With DD-r²SCAN, we obtain for Pd on Sn's site in rutile SnO2 (space group P42/mnm) (in its lowest form at each charge) (remark: not checked against measurements) a relaxation volume in charge state +1 with the Fermi level at the valence band maximum of -3.7 Å3 and a relaxation volume of the defect with charge +1, electron chemical potential at the CBM of 5.0 Å3.
Calculations on C on N's site next to a vacancy of N in Si2N2O (space group Cmc21) (in the lowest form on its migration path) with HSE06 (remark: a rival form or path lies close; not checked against measurements) yield a relaxation volume of the defect with charge 0 of 1.6 Å3.
With r²SCAN, we obtain for Ga on Mg's site next to Na on Mg's site in MgO (space group Fm-3m) (in its lowest form at each charge) (remark: the pair may not be bound; not checked against measurements) a relaxation volume in charge state -2 with the Fermi level at the valence band maximum of 21.0 Å3, a relaxation volume of the defect with charge -2, electron chemical potential at the CBM of 1.4 Å3, a biaxial strain coefficient of the formation energy ((001) plane, tensile strain positive) in charge state -2, Fermi energy at the valence-band maximum of -303 meV/%, a strain sensitivity of the defect formation energy under [110] uniaxial tensile stress, signed minimum over orientations (q = -2, Fermi level at VBM) of -162 meV/% and a maximum strain derivative of the defect formation energy over orientations, uniaxial tension along [110], charge state -2, Fermi level at the VBM of -126 meV/%.
With r²SCAN, we obtain for the point defect Pd_i in argutite (germanium(IV) oxide) (in the lowest form on its migration path) (remark: a rival form or path lies close; not checked against measurements) a relaxation volume of the defect with charge 0 of 20.4 Å3.
With DD-r²SCAN, we obtain for B on C's site next to O on C's site in C (space group Fd-3m) (in its lowest form at each charge) a relaxation volume in charge state +1 with the Fermi level at the valence band maximum of 2.8 Å3, a relaxation volume of the defect with charge +1, electron chemical potential at the CBM of 3.7 Å3, a biaxial strain coefficient of the formation energy ((001) plane, tensile strain positive) in charge state +1, Fermi energy at the valence-band maximum of -145 meV/%, a strain sensitivity of the defect formation energy under [110] uniaxial tensile stress, signed minimum over orientations (q = +1, Fermi level at VBM) of -81 meV/% and a maximum strain derivative of the defect formation energy over orientations, uniaxial tension along [110], charge state +1, Fermi level at the VBM of -63 meV/%.
With HSE06, we obtain for a nearest-neighbor Ge_Si–Si_N pair in beta-trisilicon tetranitride (in its lowest form at each charge) (remark: not checked against measurements) a relaxation volume in charge state -1 with the Fermi level at the valence band maximum of 12.4 Å3, a relaxation volume of the defect with charge -1, electron chemical potential at the CBM of 10.2 Å3, a biaxial strain coefficient of the formation energy ((001) plane, tensile strain positive) in charge state -1, Fermi energy at the valence-band maximum of -260 meV/%, a strain sensitivity of the defect formation energy under [100] uniaxial tensile stress, signed minimum over orientations (q = -1, Fermi level at VBM) of -228 meV/% and a maximum strain derivative of the defect formation energy over orientations, uniaxial tension along [100], charge state -1, Fermi level at the VBM of 115 meV/%.
Calculations on Y on Hf's site next to interstitial H in HfZrO4 (space group Pc) (an ordered alloy, in its lowest form at each charge) with HSE06 (remark: not checked against measurements) yield a relaxation volume of the defect with charge 0 of 8.0 Å3, a biaxial strain coefficient of the formation energy, (001) plane, tensile strain positive, charge state q = 0 of -136 meV/% and a dE_f/dε (uniaxial stress ∥ [100], tensile ε > 0, q = 0) of -40 meV/%.
With r²SCAN, we obtain for a nearest-neighbor Cl_O–Mg_Zr pair in m-zirconium(IV) oxide (in its lowest form at each charge) (remark: not checked against measurements) a relaxation volume in charge state -2 with the Fermi level at the valence band maximum of 10.5 Å3 and a relaxation volume of the defect with charge -2, electron chemical potential at the CBM of 10.2 Å3.
Calculations on the point defect K_i in gallium monoarsenide (in the lowest form on its migration path) with HSE06 (remark: the same calculation in r2SCAN missed its lab check) yield a relaxation volume in charge state +1 with the Fermi level at the valence band maximum of 30.1 Å3 and a relaxation volume of the defect with charge +1, electron chemical potential at the CBM of 48.9 Å3.
With DD-r²SCAN, we obtain for Be on Si's site next to N on C's site in 4H-SiC (space group P63mc) (in its lowest form at each charge) (remark: not checked against measurements) a relaxation volume of the defect with charge 0 of -3.3 Å3, a biaxial strain coefficient of the formation energy, (001) plane, tensile strain positive, charge state q = 0 of 110 meV/%, a minimum ∂E_form/∂ε over orientations, uniaxial tension along [100] with lateral relaxation, charge state 0 of 21 meV/% and a dE_f/dε for uniaxial stress ∥ [100] (ε > 0 in tension, q = 0, max. over orientations) of 55 meV/%.
Calculations on interstitial N next to a vacancy of Al in Al3Lu (space group Pm-3m) with r²SCAN yield a relaxation volume V_rel calculated with a supercell of 216 lattice sites of 6.5 Å3, a nearest defect atom–Al distance of 1.92 Å, a distance from the N defect atom to the center of the vacant site of 2.27 Å and a Bader charge on the N point-defect atom of -2.46 e.
With RPBE, we obtain for a nearest-neighbor Re_Pt–V_Pt pair in platinum (in the lowest form on its migration path) (remark: the same calculation in PBEsol missed its lab check) a V_rel of -8.3 Å3.
Calculations on the point defect Ag_i in alpha-calcium difluoride (in the lowest form on its migration path) with HSE06 (remark: depends on the cell's size; not checked against measurements) yield a relaxation volume in charge state +1 with the Fermi level at the valence band maximum of 17.6 Å3 and a relaxation volume of the defect with charge +1, electron chemical potential at the CBM of 29.8 Å3.
With HSEsol, we obtain for a nearest-neighbor Sc_Hf–H_i pair in monoclinic hafnium(IV) oxide (space group P21/c) (in its lowest form at each charge) (remark: not checked against measurements) a relaxation volume in charge state +1 with the Fermi level at the valence band maximum of -0.1 Å3 and a relaxation volume of the defect with charge +1, electron chemical potential at the CBM of 1.7 Å3.
Calculations on a nearest-neighbor Hf_Al–N_O pair in theta-aluminum(III) oxide (space group C2/m) (in its lowest form at each charge) with r²SCAN (remark: not checked against measurements) yield a relaxation volume of the defect with charge 0 of 12.9 Å3, a biaxial strain coefficient of the formation energy, (001) plane, tensile strain positive, charge state q = 0 of -276 meV/% and a dE_f/dε (uniaxial stress ∥ [100], tensile ε > 0, q = 0) of -80 meV/%.
Calculations on the point defect In_As in CuAu-I ordered InGaAs2 (space group P-4m2) (an ordered alloy, in its lowest form at each charge) with r²SCAN (remark: not checked against measurements) yield a relaxation volume of the defect with charge 0 of 11.0 Å3, a biaxial strain coefficient of the formation energy, (001) plane, tensile strain positive, charge state q = 0 of 39 meV/%, a min. dE_f/dε over orientations (uniaxial stress ∥ [100], tetragonal cell, tensile ε > 0, q = 0) of -72 meV/% and a maximum strain derivative of the defect formation energy over orientations, uniaxial tension along [100] of the tetragonal cell, charge state 0 of 111 meV/%.
With r²SCAN, we obtain for the point defect B_i in ScAl (space group Pm-3m) (most stable site, B next to 2 Al and 4 Sc) (remark: rough, from a coarse k-mesh) a V_rel of 16.2 Å3.
Calculations on a nearest-neighbor C_O–C_O pair in α-quartz silicon(IV) oxide (space group P3221) (in its lowest form at each charge) with HSE06 (remark: depends on the cell's size; not checked against measurements) yield a relaxation volume of the defect with charge 0 of -22.2 Å3, a biaxial strain coefficient of the formation energy, (001) plane, tensile strain positive, charge state q = 0 of 104 meV/%, a minimum ∂E_form/∂ε over orientations, uniaxial tension along [100] with lateral relaxation, charge state 0 of -19 meV/% and a dE_f/dε for uniaxial stress ∥ [100] (ε > 0 in tension, q = 0, max. over orientations) of 106 meV/%.
With HSE06, we obtain for La on Hf's site next to Ti on Hf's site in HfSiO4 (space group I41/amd) (in its lowest form at each charge) (remark: not checked against measurements) a relaxation volume of the defect with charge 0 of 11.6 Å3.
Calculations on a nearest-neighbor Te_Si–C_i pair in elemental silicon (in its lowest form at each charge) with DD-r²SCAN yield a relaxation volume in charge state +2 with the Fermi level at the valence band maximum of 19.4 Å3, a relaxation volume of the defect with charge +2, electron chemical potential at the CBM of 14.0 Å3, a lower bound over defect orientations of the formation energy change per unit tensile biaxial strain in the (001) plane, charge +2, Fermi level at VBM of -269 meV/%, a (dE_f/dε_∥)_max over orientations, (001) biaxial strain, tension positive, q = +2, E_F = E_VBM of -29 meV/%, a strain sensitivity of the defect formation energy under [110] uniaxial tensile stress, signed minimum over orientations (q = +2, Fermi level at VBM) of -161 meV/% and a maximum strain derivative of the defect formation energy over orientations, uniaxial tension along [110], charge state +2, Fermi level at the VBM of 21 meV/%.
Calculations on a nearest-neighbor C_N–S_N pair in aluminium nitride (in its lowest form at each charge) with DD-r²SCAN (remark: the pair may not be bound; not checked against measurements) yield a relaxation volume in charge state +2 with the Fermi level at the valence band maximum of 13.7 Å3, a relaxation volume of the defect with charge +2, electron chemical potential at the CBM of 27.7 Å3, a biaxial strain coefficient of the formation energy ((001) plane, tensile strain positive) in charge state +2, Fermi energy at the valence-band maximum of -217 meV/%, a strain sensitivity of the defect formation energy under [100] uniaxial tensile stress, signed minimum over orientations (q = +2, Fermi level at VBM) of -100 meV/% and a maximum strain derivative of the defect formation energy over orientations, uniaxial tension along [100], charge state +2, Fermi level at the VBM of -66 meV/%.
Calculations on a nearest-neighbor C_i–V_Ru pair in ruthenium monoaluminide (space group Pm-3m) with r²SCAN yield a relaxation volume V_rel calculated with a supercell of 216 lattice sites of 7.8 Å3, a nearest defect atom–Al distance of 1.93 Å, a distance from the C defect atom to the center of the vacant site of 2.25 Å and a Bader charge on the C point-defect atom of -1.53 e.
Calculations on B bound to the Al vacancy in Ta2AlC (space group P63/mmc) (B next to 4 Al and 6 Ta) with r²SCAN (remark: rough, from a coarse k-mesh) yield a V_rel of -6.7 Å3.
With DD-r²SCAN, we obtain for a nearest-neighbor Te_P–V_P pair in gallium monophosphide (in its lowest form at each charge) (remark: not checked against measurements) a relaxation volume in charge state +2 with the Fermi level at the valence band maximum of 11.7 Å3, a relaxation volume of the defect with charge +2, electron chemical potential at the CBM of 6.0 Å3, a lower bound over defect orientations of the formation energy change per unit tensile biaxial strain in the (001) plane, charge +2, Fermi level at VBM of -102 meV/%, a (dE_f/dε_∥)_max over orientations, (001) biaxial strain, tension positive, q = +2, E_F = E_VBM of -25 meV/%, a strain sensitivity of the defect formation energy under [110] uniaxial tensile stress, signed minimum over orientations (q = +2, Fermi level at VBM) of -64 meV/% and a maximum strain derivative of the defect formation energy over orientations, uniaxial tension along [110], charge state +2, Fermi level at the VBM of 40 meV/%.